DFT results

crystal	symmetry	system	method	remark	result
AgInAt4	I-4	-0.8% biaxial strain in the (001) plane	r2SCAN+D4	-	calculated E_gap 1.64 eV
ZnRu3SiGe	I4/mmm, No. 139	-	OFR2	doubtful: it includes the strain energy of another functional's geometry	formation enthalpy -0.28 eV/atom
La2PtGe3	Imm2	-	PBEsol	-	formation enthalpy -0.96 eV/atom
Ga3Pd2Ca	P6/mmm, No. 191	-	BEEF-vdW	-	atomic volume 18.7 Å^3/atom
hexagonal Mg3BN3	-	-	r2SCAN	without LO-TO splitting	highest Γ-point phonon frequency 1849 1/cm
Al2MgS4	R-3m, No. 166	-	r2SCAN+D3(BJ)	-	formation enthalpy -1.44 eV/atom
Au6TeO6	R-3, No. 148	-	AM05	-	calculated E_gap 0.00 eV
YOI	R-3m	-	HSE06+D3	-	calculated density 5.430 g/cc; average nearest-neighbor distance ⟨d_NN⟩ 2.532 Å; cell length a 3.891 Å; unit cell dimension c 32.44 Å; average I-site bond length (3 nearest neighbors) 3.121 Å
GaZnVHf	F222, No. 22	-	PBEsol+DMFT	-	largest local d moment surviving at long times in the paramagnet 0.644 μB; highest instantaneous on-site magnetic moment of the d electrons 1.994 μB; quasiparticle mass renormalization 1.493
AlB4N5	I-4m2	+2% uniaxial strain along [110]	r2SCAN	-	lowest optical-branch frequency at the BZ center (negative for an imaginary mode) 257.7 1/cm; isotropic average of the lattice thermal conductivity tensor at room temperature 221.8 W/m-K; κ_ph(300 K) perpendicular to the c axis 272.0 W/m-K; isotropic average of the lattice thermal conductivity tensor at room temperature in the absence of isotopic disorder 259.3 W/m-K
HfCs2Br6	P-3m1, No. 164	-	r2SCANh	-	calculated direct band gap 4.378 eV
MgZnO2	Cmmm	-1.5% biaxial strain in the (001) plane	rigid-ion Morse (force field)	-	E_strain 1.522 meV per atom; half-trace of the in-plane stress tensor (compression negative) -1.227 GPa
AgCuScAlS4	I-4	-	PBEsol	-	CBM effective mass 1.41 mₑ
PdMg2O4	Cmmm, No. 65	-	LDA	-	polycrystalline transverse sound velocity 3.964 km s⁻¹; elastic Debye temperature θ_D 598.6 K
BaSrMnTeO6	F-43m	-	HSE12s	not the ground state	CBM effective mass 0.34 mₑ
NiVBaP2	I-4m2, No. 119	-	mTASK	-	electronic DOS in a window of about ±0.2 eV centered on the Fermi energy 0.312 states/eV per atom; spin polarization near the Fermi level 16.29 %; maximum local spin moment 1.791 μB